{"compound": "alpha-quartz SiO2", "space_group": "P3221", "system": "C on O's site next to S on O's site", "method": "HSE06 hybrid DFT", "remark": "C_O–S_O(+3) may not be converged; the host may rearrange around C_O–S_O(+2)", "(+3/+2) CTL above the VBM [eV]": 0.16, "(+3/+2) CTL below the CBM [eV]": 7.63}
{"compound": "TiBa2S4(100) surface", "space_group": "Pnma", "system": "top layer S (out of BaS), then Ba (out of BaS), Ba, 2 S, S, Ti, Ti, S, 2 S, Ba, BaS, BaS and Ba, from the bulk band edges", "method": "HSE06 hybrid DFT", "E_vac − E_CBM [eV]": 2.3}
{"compound": "Zn3HgSe4", "space_group": "Pmn21", "system": "lithium dopant on a zinc site, site 4b at 0.25 0.34 0.49, in the growth that favours it most", "method": "r²SCAN+rVV10 with HSE06 band edges", "charge-state +1 formation energy (EF at the VB maximum) [eV]": 1.22, "charge-state 0 formation energy (EF at the VB maximum) [eV]": 0.85, "charge-state -1 formation energy (EF at the VB maximum) [eV]": 0.91}
{"compound": "orthorhombic ZnGeN2", "space_group": "Pna21", "system": "N on Ge's site", "method": "r²SCAN with HSE06 band edges", "unpaired-spin count for q = +1": 0.00, "unpaired-spin count for q = 0": 1, "unpaired-spin count for q = -1": 0.00}